First-principles data

Formula; Symmetry; Functional; Remark; Total magnetic moment per atom [Bohr magnetons per atom]
LuGaO3; P21/c; r2SCANh; -; 0.00
SbP; R3m; r2SCAN+rVV10; -; 0.00
VTcN4H4; Pmma; DFT (r2SCAN); -; 0.00
ordered Sn0.75Ge0.25As; Pm-3m; DFT (r2SCAN); -; 0.00
Gd2RuN3; Immm; DFT (r2SCAN); -; 2.23
Cs2PbSi; I41/a; hybrid DFT (HSE06); -; 0.00
CaSiAs2; Pna21; DFT (r2SCAN); -; 0.00
TbGaF4; Cm; DFT (r2SCAN); 4f moments left out; 0.00
K2NaSbSeS3; Cm; r2SCAN+rVV10; -; 0.00
TlPF6; Pa-3; r2SCAN+rVV10; -; 0.00
Li2SnO3; C2/m; r2SCAN+rVV10; -; 0.00
MnGe(BO3)2; R-3; r2SCAN+U; -; 0.00
Y3CH; C2/m; DFT (r2SCAN); the magnetic order is undecided; 0.25
BeCo2N2; Pm; DFT (r2SCAN); -; 0.00
Fe8Os5Ir3Al31; Pmm2; DFT (r2SCAN); -; 0.00
ordered InSe0.25S0.75; Cc; r2SCAN+rVV10; -; 0.00